{"compound": "gas-phase dissociative electron attachment e⁻ + MeCH=NH → CH3CHN⁻ + H", "system": "parent molecule: ethanimine", "method": "CCSD(T)//ωB97X-D3(BJ)", "remark": "not checked against measurements", "thermodynamic threshold energy at 0 K [eV]": 3.16}
{"compound": "CpH adsorbed on Si-terminated NiSi2(111)", "method": "optB88-vdW//rev-vdW-DF2", "remark": "the same calculation in rev-vdW-DF2 missed its lab check", "adsorption energy (negative values indicate binding) [eV]": -1.48, "formation energy referenced to gas-phase CH4 and H2 [eV]": 4.49}